Calculated properties

compound & symmetry & system & theory & remark & result \\
\hline
monoclinic HfO$_{2}$ & - & aluminum on the hafnium site neighboring fluorine on the oxygen site ($\mathrm{Al_{Hf}}$–$\mathrm{F_{O}}$), charge +1, spin 1/2, on the O site with 3 Hf at a mean 2.08 Å, about C1 symmetry, nucleus: O with 3 Hf at 2.12 to 2.21 Å and 1 O at 2.40 Å, with the most spin & r2SCAN on HSE06 geometries & a lower, rearranged state exists; in a test radical the isotropic part was over 25% off the all-electron value & isotropic ¹⁷O hyperfine coupling a -87.0 MHz; axial ¹⁷O hyperfine coupling b (A∥ = a + 2b) -99.5 MHz \\
ZnGaInO$_{4}$ & P2/m, monoclinic & nitrogen on the oxygen site neighboring nitrogen on the oxygen site ($\mathrm{N_{O}}$–$\mathrm{N_{O}}$), Ga and Zn ordered in rows, charge +3, spin 1/2, on the O site with 2 Ga and 2 Zn at a mean 1.99 Å and the O site with 1 Ga and 3 In at a mean 2.15 Å, about Cs symmetry, nucleus: O with 2 Ga at 1.83 to 1.89 Å and 2 Zn at 2.12 to 2.13 Å, 4.02 Å from the atom with the most spin & DD-PBE0 on HSE06 geometries & - & isotropic ¹⁷O hyperfine coupling a -4.42 MHz; axial ¹⁷O hyperfine coupling b (A∥ = a + 2b) -2.90 MHz; quadrupole coupling eQVzz/h of ¹⁷O -2.78 MHz; net spin on the atom (in its Voronoi cell) 0.015 electrons \\
alpha-Al$_{2}$O$_{3}$ & - & germanium on the aluminum site neighboring an oxygen monovacancy ($\mathrm{Ge_{Al}}$–$\mathrm{V_{O}}$), charge 0, spin 1/2, about C1 symmetry, nucleus: O with 4 Al at 1.86 to 1.99 Å, 3.82 Å from the atom with the most spin & r2SCAN on HSE06 geometries & in a test radical the isotropic part was over 25% off the all-electron value & isotropic ¹⁷O hyperfine coupling a -34.6 MHz; axial ¹⁷O hyperfine coupling b (A∥ = a + 2b) -3.90 MHz \\
c-In$_{2}$O$_{3}$ & - & manganese on the indium site ($\mathrm{Mn_{In}}$), charge 0, spin 2, on the In site with 6 O at a mean 2.19 Å, about C2 symmetry, nucleus: O with 3 In at 2.10 to 2.18 Å and 1 Mn at 2.30 Å, 2.3 Å from the atom with the most spin, mean of 2 alike & r2SCAN on HSE06 geometries & in a test radical the isotropic part was over 25% off the all-electron value & isotropic ¹⁷O hyperfine coupling a -14.0 MHz; axial ¹⁷O hyperfine coupling b (A∥ = a + 2b) -2.38 MHz \\
α-quartz SiO$_{2}$ & - & carbon on the silicon site neighboring fluorine on the oxygen site ($\mathrm{C_{Si}}$–$\mathrm{F_{O}}$), charge 0, spin 1/2, about C1 symmetry, nucleus: O with 1 C at 1.34 Å and 1 Si at 1.60 Å, 1.34 Å from the atom with the most spin & DD-PBE0 on HSE06 geometries & - & isotropic ¹⁷O hyperfine coupling a -42.0 MHz; axial ¹⁷O hyperfine coupling b (A∥ = a + 2b) -15.4 MHz; quadrupole coupling eQVzz/h of ¹⁷O -10.4 MHz; net spin on the atom (in its Voronoi cell) 0.086 electrons \\
m-ZrO$_{2}$ & - & carbon interstitial ($\mathrm{C_{i}}$), charge +1, spin 1/2, about C1 symmetry, nucleus: O with 3 Zr at 2.02 to 2.13 Å, 2.56 Å from the atom with the most spin & PBEsol on HSE06 geometries & this charge is never the stable one & isotropic ¹⁷O hyperfine coupling a -6.98 MHz; axial ¹⁷O hyperfine coupling b (A∥ = a + 2b) -2.33 MHz; net spin on the atom (in its Voronoi cell) 0.015 electrons \\
wurtzite ZnO & - & zinc monovacancy neighboring a hydrogen interstitial ($\mathrm{V_{Zn}}$–$\mathrm{H_{i}}$), charge 0, spin 1/2, about C1 symmetry, nucleus: O with 3 Zn at 1.90 to 1.91 Å, 3.46 Å from the atom with the most spin, mean of 2 alike & r2SCAN on HSE06 geometries & in a test radical the isotropic part was over 25% off the all-electron value & isotropic ¹⁷O hyperfine coupling a -6.48 MHz; axial ¹⁷O hyperfine coupling b (A∥ = a + 2b) -7.51 MHz \\
rutile (TiO$_{2}$) & - & iron on the titanium site ($\mathrm{Fe_{Ti}}$), charge +1, spin 3/2, about C2v symmetry, nucleus: O with 3 Ti at 1.93 to 1.98 Å, 3.49 Å from the atom with the most spin, mean of 2 alike & hybrid DFT (HSE06) & this charge is never the stable one; the ground state is unsure & isotropic ¹⁷O hyperfine coupling a -0.44 MHz; axial ¹⁷O hyperfine coupling b (A∥ = a + 2b) -0.38 MHz; quadrupole coupling eQVzz/h of ¹⁷O 1.65 MHz; field-gradient asymmetry η 0.73; net spin on the atom (in its Voronoi cell) 0.005 electrons; net p spin on the atom (in its PAW sphere) 0.004 electrons \\